Simulation summary

## LaThSiO4N (P21/c)
r2SCAN results
modulus of rigidity (G): 49 GPa
E-modulus: 132 GPa

## Cu2Ti8Se16I (R3m, rhombohedral)
r2SCAN+rVV10 results
E_f: -1.12 eV per atom